We ran PBEsol on HSE06 geometries on a C_O-Si_Hf pair in HfZrO4 (hafnium zirconium oxide) in Pc (polar orthorhombic phase, Hf and Zr in alternate (001) planes, charge +1, spin 1/2, on the O site with 2 Hf and 1 Zr at a mean 2.11 Å, about C1 symmetry, nucleus: Zr with 7 O at 2.02 to 2.87 Å and 1 C at 2.45 Å, 2.45 Å from the atom with the most spin) and found that its site spin magnetisation (Voronoi-cell integration) is -0.004 electrons.

When Au_In in ZB InP (charge +1, spin 3/2, about Td symmetry, nucleus: P with 1 Au at 2.45 Å and 3 In at 2.58 Å, 2.45 Å from the atom with the most spin, mean of 4 alike) is calculated with r2SCAN on HSE06 geometries (remark: the ground state is unsure), the site spin magnetisation (Voronoi-cell integration) is 0.315 electrons.

We ran PBEsol on HSE06 geometries on a Te_Si-Zn_Si pair in diamond cubic Si (charge +1, spin 1/2, about Cs symmetry, nucleus: Te with 3 Si at 2.58 to 2.59 Å and 1 Zn at 2.69 Å, part of the defect, 3.94 Å from the atom with the most spin) (remark: probably depends on the cell's size) and found that its site spin magnetisation (Voronoi-cell integration) is 0.005 electrons.

We ran DD-PBE0 on HSE06 geometries on a S_O-Zr_Hf pair in baddeleyite-type HfO2 (charge -1, spin 1/2, on the O site with 3 Hf at a mean 2.08 Å, about C1 symmetry, nucleus: Hf with 6 O at 2.04 to 2.34 Å and 1 S at 2.37 Å, 4.47 Å from the atom with the most spin) and found that its site spin magnetisation (Voronoi-cell integration) is 0.004 electrons.

When C on Si's site next to N on C's site in 4H-SiC in P63mc (4H polytype, charge 0, spin 1/2, on the hexagonal site of C and the quasi-cubic site of Si, about Cs symmetry, nucleus: Si with 4 C at 1.88 to 1.91 Å, 2.66 Å from the atom with the most spin) is calculated with r2SCAN on HSE06 geometries, the site spin magnetisation (Voronoi-cell integration) is 0.037 electrons.

We ran HSE06 on Ag_C in C in Fd-3m (charge -2, spin 1/2, about Cs symmetry, nucleus: Ag with 12 C at 1.90 to 2.59 Å, part of the defect, 1.91 Å from the atom with the most spin) and found that its site spin magnetisation (Voronoi-cell integration) is 0.228 electrons, its PAW-sphere s spin population of the atom is -0.003 electrons, its p-orbital spin population in the atom's PAW sphere is 0.046 electrons, its Nd↑ − Nd↓ in the atom's PAW sphere is 0.150 electrons and its f-orbital spin population in the atom's PAW sphere is 0.002 electrons.

When Sn on Ga's site next to a vacancy of Ga in β-Ga2O3 in C2/m (charge 0, spin 1, on the Ga site with 4 O at a mean 1.84 Å and the Ga site with 4 O at a mean 1.84 Å, about C2h symmetry, nucleus: Sn with 6 O at 2.03 to 2.06 Å, part of the defect, 3.68 Å from the atom with the most spin) is calculated with r2SCAN on HSE06 geometries, the site spin magnetisation (Voronoi-cell integration) is -0.001 electrons.

When a Ga_Al-Si_Al pair in alpha-Al2O3 in R-3c (charge 0, spin 1/2, about C3 symmetry, nucleus: Si with 6 O at 1.81 to 1.82 Å, part of the defect, 2.9 Å from the atom with the most spin) is calculated with DD-PBE0 on HSE06 geometries (remark: this charge is never the stable one), the site spin magnetisation (Voronoi-cell integration) is -0.001 electrons.

When Ag_Si in zinc-blende SiGe (an ordered alloy, charge 0, spin 1/2, about Cs symmetry, nucleus: Si with 4 Ge at 2.36 to 2.40 Å, 4.78 Å from the atom with the most spin) is calculated with DD-PBE0 on HSE06 geometries (remark: not the lowest state that a search found; not HSE06's ground state; may be spin-contaminated; sensitive to the k-mesh), the site spin magnetisation (Voronoi-cell integration) is -0.011 electrons.

We ran PBEsol on HSE06 geometries on Bi_Y in cubic Y2O3 (charge +1, spin 1/2, on the Y site with 6 O at a mean 2.28 Å, about S6 symmetry, nucleus: Bi with 6 O at 2.25 to 2.26 Å, part of the defect and with the most spin) (remark: this charge is never the stable one) and found that its site spin magnetisation (Voronoi-cell integration) is 0.169 electrons.

When an Al_Zr-Ta_Zr pair in monoclinic ZrO2 in P2_1/c (charge +1, spin 1/2, about C1 symmetry, nucleus: Ta with 7 O at 1.95 to 2.26 Å, part of the defect, 4.04 Å from the atom with the most spin) is calculated with HSE06 (remark: a lower, rearranged state exists), the site spin magnetisation (Voronoi-cell integration) is 0.000 electrons.

When Si_La in hexagonal La2O3 (charge 0, spin 1/2, about Cs symmetry, nucleus: La with 7 O at 2.35 to 2.76 Å, 4.06 Å from the atom with the most spin, mean of 2 alike) is calculated with HSE06 (remark: this charge is never the stable one; probably depends on the cell's size), the site spin magnetisation (Voronoi-cell integration) is 0.003 electrons, the Nd↑ − Nd↓ in the atom's PAW sphere is 0.002 electrons and the f-orbital spin population in the atom's PAW sphere is 0.001 electrons.